{"formula": "a-Si3N4 with 4.3 NH2/nm² and 4.3 NH/nm²", "case": "reaction [C5H9O2]* + MoO2Cl2 → Cl* + [C5H9O2]MoO2Cl at a full inhibitor layer of pivalic acid (bound by tBuCOOH + NH2* → C5H9O2* + NH3; 3.4 per nm²), less one molecule per cell,, A = 1.16 nm², P = 10 Pa", "xc": "transition-state theory on rev-vdW-DF2//r²SCAN+rVV10", "remark": "not checked against measurements; from a constrained structure, not a true saddle; its edge-sharing tetrahedra may be unusually reactive; one patch of a glass that a learned potential made; the slab has a lower form; with estimated vibrations", "base-10 logarithm of the per-site net rate in s⁻¹ at 250 °C, assuming no competing reactions": -6.8, "base-10 logarithm of the per-site net rate in s⁻¹ at 400 °C, assuming no competing reactions": -5.7, "base-10 logarithm of the per-site net rate in s⁻¹ at 550 °C, assuming no competing reactions": -5.0}
{"formula": "amorphous In-Ga-Zn oxide (In:Ga:Zn = 2:2:1)", "case": "O atom (neighbours Ga at 1.86 Å (which has 5 O), Ga at 1.88 Å (4 O), Zn at 2.13 Å (5 O)), defect-free, quenched sample 2, 1 eV broadening, energy scale calibrated to ZnO's measured peak", "xc": "r²SCAN with half a core hole", "remark": "such values missed their lab check; a learned potential made the glass", "oxygen K-edge photoabsorption onset (defined by σ reaching 0.25 Mb) [eV]": 532.12, "centre of gravity of the oxygen K-edge X-ray absorption spectrum over 528–548 eV [eV]": 538.97, "O K-edge XAS peak position (1st of 3 peaks) [eV]": 536.6, "energy of the 2nd of 3 peaks in the O K-edge XANES [eV]": 538.3, "O K-edge XANES peak position (peak 3 of 3) [eV]": 545.5}